DFT results

rhombohedral copper fluoride Cu2F3 [No. 167] by WC => ΔH_f -1.3 eV per atom
RbNiHfO4 [Imm2] by PBE+U => net magnetic moment μ 0.0 μ_B/atom